ordered BiSbSe0.5Te2.5 (Cm, #8) / PBE+D3(BJ) / formation enthalpy: -0.1 eV atom⁻¹
SnGeBi4Se8, sheet, +2% biaxial strain in its plane / DFT-r2SCAN / mean distance to the closest neighbouring atom: 2.840 Å / vertical height h between the lowest and highest atoms: 10.66 Å / distance from tin to the closest atom in its first coordination shell: 2.803 Å / largest Sn–ligand distance in the first coordination shell: 2.842 Å
Pb2HfTiO6 (Pmm2) / r²SCANh / calculated band gap Eg: 3.5 eV
Mg4PbSe5 (Imm2, #44) / vdW-DF2 (remark: doubtful) / hole effective mass (harmonic mean over directions): 2.061 m_0
BiIn2O6Y (P-3m1, #164) / MACE-MPA-0 (machine-learned potential) / formation enthalpy: -2.1 eV atom⁻¹
Ba2SrTi3O9 (Cmmm), at 10 GPa / DFT-PBEsol / atomic volume: 12 Å3/atom
AgCoPdPt (Pmmm, #47) / LDA (VWN) / calculated band gap Eg: 0.0 eV
spinel Ge3N4, -1% uniaxial strain along [110] / DFT-PBE / ρ: 6.356 g/cm³ / mean distance to the closest neighbouring atom: 1.942 Å / distance from germanium to the closest atom in its first coordination shell: 1.913 Å / largest Ge–ligand distance in the first coordination shell: 2.018 Å / mean transverse strain ε_trans: 0.198 %; vs measured: unstrained Ge3N4 (γ, spinel, Fd-3m): density 6.57 g/cm³
ordered Sn0.5Ge0.5Sb2Te4, nanosheet, +2% uniaxial strain along a shortest lattice vector, other dimensions held / DFT-PBE / ionisation energy: 4.9 eV
HfO2 (Pca21, #29), +1.6% uniaxial strain along [010], other dimensions held / DFT-PBEsol (remark: without LO-TO splitting) / top zone-centre optical mode: 717 cm-1; vs measured: unstrained HfO2 (monoclinic, P21/c): highest zone-centre phonon 774 cm⁻¹ (highest Raman-active mode, Raman spectroscopy)
CaO5Ti2 (Cmcm, #63) / DFT-r2SCAN / formation enthalpy: -3.3 eV atom⁻¹
alpha-MnTe (P63/mmc), -2% biaxial strain in the (0001) plane / SCAN / magnetic moment: 0.0 μ_B/atom